α-cristobalite SiO2(101) surface with 4.9 single silanol groups per nm², Cl atom (bonded to B; accepting an H bond from O; one of 2 alike) of intact adsorbed BCl3, coverage = 0.61/nm2 by PBEsol ΔSCF on r2SCAN+rVV10 geometries (remark: its lab check passed, but had no case like this) -> core-level Cl 2p3/2 binding energy (from the vacuum level of the adsorbate-free surface, calibrated to one measured line) 205.03 eV